Simulation summary

Within harmonic transition-state theory on optB88-vdW//rev-vdW-DF2, CH3C(ads) → CH3(ads) + C(ads) on Ru(0001) (remark: the same calculation in rev-vdW-DF2 missed its lab check on barriers; a stray imaginary mode, so a lower structure may lie near) is found to have a log10 of the forward rate constant in s⁻¹ (200 °C) of -2.2, a log10 of the forward rate constant in s⁻¹ (300 °C) of 0.4, a log10 of the forward rate constant in s⁻¹ (400 °C) of 2.3 and a log10 of the backward rate constant in s⁻¹ (300 °C, per site at unit coverages) of 3.8.